{"compound": "tetragonal SrTiO3", "space_group": "I4/mcm, No. 140", "system": "V_Ti–V_O pair, charge -1, spin 1/2, on the O site with 4 Sr and 2 Ti at a mean 2.49 Å, about C1 symmetry, nucleus: Sr with 11 O at 2.51 to 2.84 Å, 2.51 Å from the atom with the most spin", "method": "HSE06 hybrid DFT", "remark": "this charge is never the stable one; some of the distortion may be the host's own", "⁸⁷Sr quadrupolar coupling constant CQ [MHz]": -34.9, "nuclear quadrupole coupling asymmetry η": 0.66, "net unpaired spin inside the atomic Voronoi polyhedron [electrons]": -0.004, "Ns↑ − Ns↓ in the atom's PAW sphere [electrons]": -0.002, "integrated d spin density inside the atomic PAW sphere [electrons]": -0.003}